Calculated properties

With RPBE//r²SCAN+rVV10, we obtain for the reaction HBr(g) → HBr(surface, split or whole) on initially bare monoclinic HfO2(-111), after adsorbing 10.7 HBr per nm² (1.31 nm² cell) (remark: not checked against measurements; a rebuilt layer, which a real surface needn't reach) an average ΔE of reaction over the coverage range from 6.9 per nm² to the present coverage of 0.06 eV. Calculations on a Mg–B defect pair (Mg_Si–B_Si) in 4H-silicon carbide (4H polytype, charge -2, spin 1/2, on the quasi-cubic site of Si and the quasi-cubic site of Si, about C1 symmetry, nucleus: Si with 4 C at 1.87 to 1.90 Å, 1.87 Å from the atom with the most spin) with PBEsol on HSE06 geometries yield a Voronoi spin population of the atom of 0.011 electrons.